Calculated properties

CNH2* dissociation into NH2* and C* on Ru(10-11) / optB88-vdW//rev-vdW-DF2 (remark: not checked against measurements) / reaction energy (each species adsorbed separately) -0.74 eV
ring cleavage of surface-bound cyclo[CH(O)CHCHCHCH] to give the open-chain species CHCHCHCHCHO* on Mo(110) / RPBE//rev-vdW-DF2 (remark: not checked against measurements) / reaction energy (each species adsorbed separately) -0.37 eV
*Ni(CH2CHCH2)(CH2CCH2) → *Ni(CH2CHCH2) + *CH2CCH2 on the Si-terminated (111) facet of NiSi2 / r2SCAN+rVV10//rev-vdW-DF2 (remark: this method puts whole depositions too far uphill) / reaction energy (each species adsorbed separately) -0.70 eV
amorphous SiO2 with 1.4 free OH per nm², etch step (*O)3SiF + HF(g) + HF(g) → (*O)2SiF2 + *OH + HF(g) (HF breaking the Si-O back bond, with a second HF as the proton's relay), at the Si that starts bonded to F at 1.58, O at 1.63, O at 1.63 and O at 1.65 Å, whose 1.65 Å bond breaks, 1.45 nm² cell / r2SCAN+rVV10 (remark: not checked against measurements; one patch of a glass that a learned potential made; one site of one small amorphous model; other bonds change too; the surface is metastable, as it has a lower form) / reaction energy (from the separated reactants to the separated products) -2.12 eV / reaction energy (from the separated reactants to the adsorbed products, before desorption) -2.63 eV / desorption energy of the gaseous product 0.51 eV
the reaction AlH2F* → AlHF* + H* on W(110) / r2SCAN+rVV10//rev-vdW-DF2 (remark: this method puts whole depositions too far uphill) / reaction energy (each species adsorbed separately) -0.21 eV
otherwise clean Si(001)-2×1, reaction C(CH3)3* → H* + CH2C(CH3)2(g) (β-hydride elimination; the group's β H atom goes to a surface Si atom that is two bonds from its site) at the two atoms of one dimer (Si-C(CH3)3 and Si-H), 2.36 nm² cell / RPBE//r2SCAN+rVV10 (remark: not checked against measurements; a state with two lone dangling bonds may have a lower, spin-polarized form) / reaction energy (to the separated products) 0.99 eV / reaction energy (to the adsorbed products, before desorption) 0.78 eV / desorption energy of the gaseous product 0.21 eV
H-transfer step from adsorbed CH3NCH2 to the Rh(111) surface, CH3NCH2* → CH3NCH* + H* / r2SCAN+rVV10//rev-vdW-DF2 (remark: not checked against measurements; the slab's lower magnetic state isn't used) / reaction energy (each species adsorbed separately) -0.37 eV
amorphous Si3N4 film surface with NH2 and NH site densities of 4.3 and 4.3 nm⁻², respectively, reaction N-H* + MoCl5 → N-MoCl4* + HCl at a full inhibitor layer of benzenethiol (bound by PhSH + NH2* → C6H5S* + NH3; 3.4 per nm²), less one molecule per cell,, cell footprint 1.16 nm² / rev-vdW-DF2//r2SCAN+rVV10 (remark: not checked against measurements; its edge-sharing tetrahedra may be unusually reactive; one patch of a glass that a learned potential made; the slab has a lower form) / reaction energy (from the separated reactants to the separated products) -0.94 eV